Computed values

Task: estimate the LDA (VWN) result for PdNi2Sn in Fm-3m.
Answer: electronic density of states near the Fermi level (within about 0.2 eV) 0.586 states/eV per atom and mean carrier speed at the Fermi energy 5.719 10⁵ m/s

Task: estimate the PET-OMat-S (machine-learned potential) result for ordered Sn0.25Si0.75O2 in Cmmm (remark: without LO-TO splitting).
Answer: highest phonon wavenumber at q = 0 (without LO–TO splitting) 866 1/cm